luzonite Ga3AlAs4 (P-43m, no. 215), Mn_i defect, ordered alloy by HSE06 → closest manganese–arsenic distance, charge state +1 2.44 Å